DFT results

| compound | system | functional | remark | Zn 2p BE shift vs. mean Zn BE of the defect-free film [eV] |
|---|---|---|---|---|
| non-crystalline InGaZnO4 | Zn atom (with a share of the trapped electrons; neighbours O at 2.05, 2.16, 2.17 and 2.24 Å; nearest metal Ga at 2.58 Å; 1.93 Å from the defect) at an O vacancy (charge 0; the missing O was bonded to 2 Ga and 1 Zn; nearest metals Ga at 1.3 Å, Zn at 1.9 Å, Ga at 2.5 Å, Ga at 3.1 Å and Zn at 3.4 Å) | r2SCAN ΔSCF | not checked against measurements; a learned potential made the glass | -0.44 |